First-principles data

extra carbon atom in an interstitial position near the SiO₂/SiC(112̄0) boundary (4H polytype), 0.7 Å into the 4H-SiC from interface 2, bonded to 1 C + 3 Si at charge +2, bonded to 1 C + 3 Si at charge -2, Fermi level at the VBM of 4H-SiC, against graphite
functional: DFT (r2SCAN)
remark: one site in one model; includes a wider rearrangement of the stack; the defect moves or rebonds away from this site; not converged with the cell's size; not checked against measurements
formation energy, charge state -1: 3.77 eV
formation energy, charge state -2: 5.45 eV

near-interface H_i at the GaN(0001)/Al₂SiO₅ interface, 2.8 Å on the Al₂SiO₅ side of interface 2 (N-face GaN(0001̄)/a-Al₂SiO₅), bonded to 1 O at charge +1 and 1 Al at charge -1, EF = VBM(GaN), reservoir: H₂ molecules
functional: hybrid DFT (HSE06)
remark: one site in one model; not checked against measurements
formation energy, charge state +1: -2.44 eV
formation energy, charge state 0: 2.36 eV

a Ga vacancy near the interface of SiO2 on the polar faces of Al0.25Ga0.75N, 3.2 Å into the Al0.25Ga0.75N from interface 1, the metal face, (0001), of Al0.25Ga0.75N against SiO2, at a site bonded to 4 N, Fermi level at the VBM of Al0.25Ga0.75N, against α-Ga
functional: HISS
remark: one site in one model; a broken-symmetry spin state; a hybrid's energy for a metal is a doubtful reference; not checked against measurements
formation energy, charge state +1: 6.29 eV

Al vacancy near the heterointerface of Al₀.₂₅Ga₀.₇₅N grown pseudomorphically on GaN(0001), 6.1 Å into the Al0.25Ga0.75N from interface 2, the N face, (000-1), of GaN against Al0.25Ga0.75N, at a site bonded to 4 N, Fermi level at the VBM of GaN, against fcc Al
functional: HISS
remark: one site in one model; a broken-symmetry spin state; a hybrid's energy for a metal is a doubtful reference; not checked against measurements
formation energy, charge state +1: 8.73 eV

CH₂CH₂OH on CH₂CHCH₂-precovered Ru(0001) (2.9 CH₂CHCH₂/nm²), surface cell area 1.02 nm²
functional: RPBE//rev-vdW-DF2
remark: the same calculation in rev-vdW-DF2 missed its lab check on clean surfaces
formation energy referenced to gas-phase CH₄, H₂O and H₂: 3.06 eV
adsorption energy difference from the bare surface (positive if weaker): 0.55 eV

near-interface V_Si for HfO₂/SiO₂ on Si₀.₇₅Ge₀.₂₅(001) with the in-plane lattice constant of Si, 7.3 Å into the Si0.75Ge0.25 from interface 4, the lower (001) face of Si0.75Ge0.25 against SiO2, at a site bonded to 1 Ge + 3 Si, Fermi level at the VBM of Si0.75Ge0.25, against Si
functional: DFT (r2SCAN)
remark: one site in one model; a nearby site is lower; a lower state of another sort isn't counted; includes a wider rearrangement of the stack; not converged with the cell's size; not checked against measurements
formation energy, charge state -2: 3.89 eV

a-In-Zn-O (In:Zn = 1:3) containing an Cl_i defect, at a site where it rests at charge -1 as a chloride ion, with Cl bonded to Zn at 2.36 Å, Zn at 2.67 Å, Zn at 2.71 Å, Zn at 2.77 Å, Fermi level at the conduction band minimum, against ½Cl2
functional: HSE06 (relaxed in HSE06)
remark: a learned potential made the glass; not checked against measurements; one site in one model; a lower form exists; includes a lasting rearrangement of the glass
formation energy of the defect in the -1 charge state: -0.13 eV

interfacial Si vacancy (V_Si) at SiO₂/Si(001), model 3, in Si, 3.4 Å from interface 1, site coordinated by 4 Si, EF at the Si VBM, chemical potential referenced to Si
functional: HISS
remark: one site in one model; includes a wider rearrangement of the stack; not checked against measurements
formation energy, charge state -1: 5.10 eV
formation energy, charge state -2: 6.73 eV

Ge on Si's site near the interface of HfO2/SiO2 on Si(001), 0.7 Å into the amorphous SiO2 from interface 2, the first interface of SiO2 with HfO2, at a site bonded to 4 O, Fermi level at the VBM of Si, against Ge and Si
functional: hybrid DFT (HSE06)
remark: one site in one model; includes a wider rearrangement of the stack; not converged with the cell's size; not checked against measurements
formation energy, charge state -1: 4.40 eV
formation energy, charge state -2: 4.03 eV

Cl interstitial in amorphous In-Ga-Zn-O (In:Ga:Zn = 1:2:1), at a site hosting a chloride anion at q = -1, Cl coordinated to Ga (2.39 Å) and Zn (2.43 Å), EF = EC, ½Cl₂ reference
functional: DD-PBE0
remark: a learned potential made the glass; not checked against measurements; one site in one model; includes a lasting rearrangement of the glass
formation energy of the defect in the -1 charge state: -1.27 eV

F_O in amorphous Ga-Zn oxide (Ga:Zn = 5:1), O site with bond lengths of 1.90, 1.92 Å (O–Ga) and 2.01, 2.12 Å (O–Zn) before defect formation, εF at the CBM, μ = ½E(F₂) and ½E(O₂)
functional: HISS
remark: a learned potential made the glass; not checked against measurements; one site in one model; includes a lasting rearrangement of the glass
formation energy of the defect in the +1 charge state: -0.13 eV

Ni(tmeda) adsorbed on Si-terminated NiSi2(111) precovered with 5.2 Cl per nm², 1.15 nm² cell, tmeda: tetramethylethylenediamine
functional: optB88-vdW//rev-vdW-DF2
remark: the same calculation in rev-vdW-DF2 missed its lab check on clean surfaces
formation energy (reference phases: Ni(s), CH₄(g), NH₃(g), H₂(g)): 3.54 eV
adsorption energy difference from the bare surface (positive if weaker): -0.25 eV

cyclo[CH(O)CH₂CH₂CHCHCH₂CH₂CH](ads) on Ir(100)
functional: r2SCAN+rVV10//rev-vdW-DF2
remark: the same calculation in rev-vdW-DF2 missed its lab check; some starts fell apart, so it may be short-lived
formation energy referenced to gas-phase H₂O, CH₄ and H₂: 6.61 eV

cyclo[CCH₂CH₂CHCHCH₂CH₂CH](ads) on Rh(100)
functional: RPBE//rev-vdW-DF2
remark: the same calculation in rev-vdW-DF2 missed its lab check
formation energy w.r.t. CH₄(g) + H₂(g): 9.19 eV

SiH3SiH2 adsorbed on Ru/Si-terminated CsCl-type RuSi(110) precovered with 12.3 O per nm², 0.97 nm² cell
functional: r2SCAN+rVV10//rev-vdW-DF2
remark: the same calculation in rev-vdW-DF2 missed its lab check on clean surfaces; the surface itself rearranges; the layer rearranges into a lower form than its reference; the search may have missed a lower arrangement of the layer; may include a further rebuilding of the surface
formation energy w.r.t. SiH₄(g) + H₂(g): -0.36 eV

CHC(O)CCHCHC adsorbed on Pt(111)
functional: optB88-vdW//rev-vdW-DF2
remark: the same calculation in rev-vdW-DF2 missed its lab check
formation energy referenced to gas-phase CH₄, H₂O and H₂: 7.30 eV

SiCl* on Mo₃Si(110) (Si-terminated) with 8.9 C per nm² pre-adsorbed, surface cell area 1.35 nm²
functional: RPBE//rev-vdW-DF2
remark: the same calculation in rev-vdW-DF2 missed its lab check on clean surfaces; the surface itself rearranges; the layer rearranges into a higher form than its reference, and a lower one may exist; may include a further rebuilding of the surface
formation energy referenced to gas-phase SiH₄, HCl and H₂: -0.38 eV

N(CH₃)₂ on Al/Rh-terminated RhAl(110) in the presence of preadsorbed chlorine (4.0 × 10¹⁴ atoms/cm²), surface cell area 1.01 nm²
functional: RPBE//rev-vdW-DF2
remark: the same calculation in rev-vdW-DF2 missed its lab check on clean surfaces; the layer rearranges into a higher form than its reference, and a lower one may exist
formation energy referenced to gas-phase CH₄, NH₃ and H₂: 2.70 eV
adsorption energy difference from the bare surface (positive if weaker): 0.14 eV

CHC adsorbate on the IrAl(110) slab with mixed Al–Ir termination and a pre-existing Al adlayer of 15.6 atoms/nm², surface cell area 1.02 nm²
functional: rev-vdW-DF2
remark: this method missed its lab check on clean surfaces
formation energy w.r.t. CH₄(g) + H₂(g): 3.43 eV
adsorption energy difference from the bare surface (positive if weaker): 0.54 eV

interstitial O atom close to the interface of a-Al₂O₃ with bixbyite-type In₂O₃(001), 0.0 Å into the amorphous Al2O3 from interface 2, bonded to 2 Al + 1 O at charge +2, bonded to 4 In at charge -2, Fermi level at the VBM of bixbyite In2O3, against O2 molecules
functional: hybrid DFT (HSE06)
remark: one site in one model; not converged with the cell's size; not checked against measurements
formation energy, charge state +2: -1.38 eV

NiCp adsorbed on Al-terminated NiAl(100)
functional: r2SCAN+rVV10//rev-vdW-DF2
remark: the same calculation in rev-vdW-DF2 missed its lab check
energy of formation from Ni(s), CH₄(g) and H₂(g): 4.10 eV

CH₂NC adsorbate on Al/Cu-terminated η2-CuAl(001) slab (axes b < c < a)
functional: rev-vdW-DF2
remark: this method missed its lab check
formation energy referenced to gas-phase CH₄, NH₃ and H₂: 3.17 eV

SiH₃SiHSiH₃* on NbSi₂(101̄2) (Si-terminated) with 9.1 Cl per nm² pre-adsorbed, surface cell area 1.53 nm²
functional: optB88-vdW//rev-vdW-DF2
remark: the same calculation in rev-vdW-DF2 missed its lab check on clean surfaces; the surface itself rearranges; the layer rearranges into a higher form than its reference, and a lower one may exist; the layer has a lower arrangement that the search missed; the search may have missed a lower arrangement of the layer; may include a further rebuilding of the surface
formation energy w.r.t. SiH₄(g) + H₂(g): -0.06 eV

CH3C(CH3)CH3 adsorbed on Si-terminated tetragonal WSi2(112) precovered with 14.5 Si per nm², 1.24 nm² cell
functional: RPBE//rev-vdW-DF2
remark: the same calculation in rev-vdW-DF2 missed its lab check on clean surfaces; the surface itself rearranges; the layer rearranges into a lower form than its reference; an adsorbed state may be short-lived; the search may have missed a lower arrangement of the layer
formation energy w.r.t. CH₄(g) + H₂(g): 2.34 eV
adsorption energy difference from the bare surface (positive if weaker): -0.18 eV

near-interfacial O_i defect in an a-HfO₂/a-InGa₃Zn₂O₈ stack, 0.4 Å into the amorphous InGa3Zn2O8 from interface 2, bonded to 1 Ga + 1 Hf + 1 O at charge 0, bonded to 1 Ga + 2 Hf + 1 Zn at charge -2, Fermi level at the VBM of amorphous InGa3Zn2O8, against O2 molecules
functional: hybrid DFT (HSE06)
remark: one site in one model; not checked against measurements
formation energy, charge state 0: 0.62 eV
formation energy, charge state -1: 2.89 eV
formation energy, charge state -2: 4.49 eV

interstitial O near the interface of amorphous HfO2 on amorphous InGaZn4O7, 4.0 Å into the amorphous InGaZn4O7 from interface 2, bonded to 1 O at charge +2, bonded to 4 Zn at charge -2, Fermi level at the VBM of amorphous InGaZn4O7, against O2 molecules
functional: HISS
remark: one site in one model; not converged with the cell's size; not checked against measurements
formation energy, charge state +2: -2.12 eV
formation energy, charge state +1: -0.66 eV

near-interface H_i at the In₀.₅Ga₀.₅As(110)/Al₂O₃ interface, 0.1 Å into the amorphous Al2O3 from interface 2, the lower (110) face of In0.5Ga0.5As against Al2O3, bonded to 1 As at charge +1, bonded to 1 As at charge -1, Fermi level at the VBM of In0.5Ga0.5As, against H2 molecules
functional: DFT (r2SCAN)
remark: one site in one model; not converged with the cell's size; not checked against measurements
formation energy, charge state -1: 0.21 eV

OH adsorbed on Mo(321) precovered with 2.4 (Cp) per nm², 1.67 nm² cell
functional: RPBE//rev-vdW-DF2
remark: the same calculation in rev-vdW-DF2 missed its lab check on clean surfaces; the layer rearranges into a lower form than its reference
formation energy w.r.t. H₂O(g) + H₂(g): -1.17 eV

a-Ga-Zn-O (Ga:Zn = 2:1) containing an Cl_i defect, site-averaged, EF at the CBM, relative to ½Cl₂
functional: HISS
remark: a learned potential made the glass; not checked against measurements
formation energy of the defect in the -1 charge state: -1.84 eV

CH₂C(N)NC on the Al/Ru-terminated (110) surface of RuAl
functional: r2SCAN+rVV10//rev-vdW-DF2
remark: the same calculation in rev-vdW-DF2 missed its lab check; the slab's lower magnetic state isn't used
formation energy referenced to gas-phase CH₄, NH₃ and H₂: 4.58 eV

CH₃C(CH₃)NCCHN on the Co/Si-terminated (110) surface of CoSi₂
functional: RPBE//rev-vdW-DF2
remark: the same calculation in rev-vdW-DF2 missed its lab check
formation energy referenced to gas-phase CH₄, NH₃ and H₂: 6.98 eV

Ti(C₆H₆) on the Si/Ti-terminated (0001) surface of Ti₅Si₃
functional: r2SCAN+rVV10//rev-vdW-DF2
remark: the same calculation in rev-vdW-DF2 missed its lab check; run without spin, with rev-vdW-DF2's change with spin added; the program warned about an electronic state
energy of formation from Ti(s), CH₄(g) and H₂(g): 4.79 eV